First-principles data

At the r²SCAN+rVV10 level, BiNa2RbTe3 (P213, no. 198) shows a formation energy of -0.84 eV atom⁻¹.
At the HSEsol level, elpasolite InAgCs2Cl6 shows a formation energy of -1.56 eV atom⁻¹.
At the r2SCAN level, Sn6PdPr2 (Cmmm, no. 65) shows a formation energy of -0.60 eV atom⁻¹.
At the r2SCAN level, HgBe4Ta2Hf10Si8Te4 (C2/m, no. 12) shows a formation energy of -0.73 eV atom⁻¹.
According to r²SCAN+U, Mn5Y6CaO18 (P21, no. 4) has a formation energy of -3.09 eV atom⁻¹.
At the r2SCAN level, BeMgLiSi2B11 (Cmc21, no. 36) shows a formation energy of -0.14 eV atom⁻¹.
At the r2SCAN level, Sc7Ni3Zn2 (C2/m) shows a formation energy of -0.32 eV atom⁻¹.
At the r2SCAN level, Ag2Si3O7 (Cmc21, no. 36) shows a formation energy of -2.27 eV atom⁻¹.
At the HSE06 level, BeAgLiGeS4 (I-4, no. 82) shows a formation energy of -0.80 eV atom⁻¹.
At the r²SCAN+U level, WSi2O6 (C2/c, no. 15) shows a formation energy of -2.66 eV atom⁻¹.
According to r²SCAN+rVV10, Sn3GaMnAg7Te4Se8 (P1, no. 1) has a formation energy of -0.28 eV atom⁻¹.
At the r²SCAN+rVV10 level, RbAc4Sb3S2 (R3m) shows a formation energy of -1.72 eV atom⁻¹.
At the r2SCAN level, In2ZnK2Cs2As4 (Pccm, no. 49) shows a formation energy of -0.57 eV atom⁻¹.
According to r²SCAN+rVV10, Ag2SiSe3 (Cmc21, no. 36) has a formation energy of -0.29 eV atom⁻¹.
According to r2SCAN, Ga2Mn5Si (I4/mmm, no. 139) has a formation energy of -0.21 eV atom⁻¹.
At the r²SCAN+rVV10 level, Zr6CsTe2 (I4/mmm, no. 139) shows a formation energy of -0.54 eV atom⁻¹.